According to r²SCAN, a dilute Cr impurity in Co₈Pd [#139] has an enthalpy of dissolution per Cr atom of 0.69 eV, a ΔH_sol(Cr) at saturation of 1.22 eV and a relaxation volume of the Cr solute of -2.5 Å3.